First-principles data

ordered Fe₅Ga₀.₅Al₂.₅ (I422) was studied in DFT (r2SCAN), where its number of electrons in occupied 3p states per Al atom equals 2.6 and its aluminum 3p band centre (filled states only, Fermi level at zero) equals -3.73 eV.
PuPa₃Cs₂O₁₂ (R3̄m) was studied in DFT (r2SCAN), where its mean Bader charge on cesium atoms equals 0.93 e, its mean Bader charge on protactinium atoms equals 3.00 e, its mean Bader charge on plutonium atoms equals 2.79 e and its mean Bader charge on oxygen atoms equals -1.14 e.
C₁₃H₁₈BrNO (P2₁) was studied in r2SCAN+rVV10, where its conduction-band density-of-states effective mass equals 5.9 m_0, its CB effective density of states at 300 K equals 3.6e+20 per cm³, its energy difference between the first and second conduction bands equals 0.00 eV, its hole effective mass equals 41 m_0, its valence-band density-of-states effective mass equals 20 m_0 and its effective density of states in the valence band at 300 K equals 2.3e+21 per cm³.
Within r2SCAN + SOC, CaAl2Se4 (P4/nbm) is found to have a spin splitting ΔEVB of 0.00 meV, a VB spin-splitting coefficient α of 0.00 eV Å, a conduction band spin-splitting energy of 0.00 meV and a conduction-band spin-splitting coefficient α of 0.00 eV Å.
ordered Zr₀.₅Ti₀.₅O₂ (P2₁/c) was studied in DFT (r2SCAN), where its K/G equals 2.03, its longitudinal sound velocity vL equals 8.64 km s⁻¹, its transverse sound velocity equals 4.71 km s⁻¹, its average sound speed v_avg equals 5.25 km s⁻¹, its characteristic Debye temperature Θ equals 691 K and its minimal lattice thermal conductivity (k_min) equals 2.0 W/m·K.
In₂Au₄La₃ (C2/m) was studied in DFT (r2SCAN), where its reflectance (λ = 450 nm) equals 45 %, its reflectance (λ = 550 nm) equals 54 %, its reflectance (λ = 633 nm) equals 58 % and its reflectance (λ = 650 nm) equals 58 %.
Ba2Cu3AgAs4 (P-4m2) was studied in DFT (r2SCAN), where its formation energy equals -0.59 eV/atom.
Within r2SCAN+rVV10, ordered Ba₃Sb₀.₅P₁.₅ (P2₁/m) is found to have a shear modulus of 12.1 GPa, an E of 32.1 GPa, a Poisson coefficient of 0.32, a D_calc of 4.34 g cm⁻³, a bulk modulus (K) of 29.9 GPa and an AU of 0.29.